First-principles data

r²SCAN with HSE06 band edges gives TiP/AlGaN2 (000-1) (remark: this method failed its lab check) an electron barrier of 1.36 eV and a hole barrier of 2.82 eV.
r²SCAN+rVV10 with HSE06 band edges gives CuPd (110)/anatase-structured TiO2 (001) an electron barrier of 0.41 eV.
r²SCAN+rVV10 with HSE06 band edges predicts that the CrB-type NiB (010)/orthorhombic As2O5 (100) contact (remark: this method failed a lab check: a barrier's change between two metals on one substrate) has an electron barrier of 0.41 eV and a hole barrier of 3.38 eV.
r²SCAN with HSE06 band edges gives La5Si3/β-Ga2O3 (100) (remark: this method failed its lab check) an electron barrier of 0.08 eV and a hole barrier of 4.11 eV.
r²SCAN with hybrid band edges predicts that amorphous Ga0.6Y0.4O1.29N0.14 on 4H-SiC (remark: a learned potential made the glass; this method failed a lab check: barrier for electrons) has an electron barrier of -0.138 eV.
r²SCAN+rVV10 with HSE06 band edges predicts that the fcc Cu (100)/cubic SrTiO3 (100) contact (remark: this method failed a lab check: a barrier's change between two metals on one substrate) has an electron barrier of 0.18 eV and a hole barrier of 3.15 eV.
r²SCAN with hybrid band edges predicts that the a-Hf0.7Nb0.3O2.15/GaN insulator-semiconductor interface (remark: a learned potential made the glass; this method failed a lab check: barrier for electrons) has an electron barrier of 1.407 eV.
r²SCAN gives interfacial Zn occupying the Ga site in the HfN(111)/GaN(0001) junction (2.85×10¹⁴ per cm²) (remark: another sort of site lies lower; the cell has a built-in field; a lone dopant may differ; an idealized interface; this method failed its lab check on Si and Ge) an electron barrier of 1.47 eV and a hole barrier of 0.88 eV.